Simulation summary

Calculations on a Cu-on-Si substitution in pyrite-type SiN2 (substitution level 1/8) with MACE-MPA-0 (machine-learned potential) yield a ΔE_sub of 3.25 eV.